Simulation summary

Q: What does PBE+D3(BJ) give for ordered CdSe$_{0.5}$Te$_{0.5}$ (space group No. 160)?
A: The average volume per atom is 31.2 Å3/atom.

Task: estimate the MACE-MPA-0 (machine-learned potential) result for NiCu$_4$ (space group No. 166).
Answer: average volume per atom 11.8 Å3/atom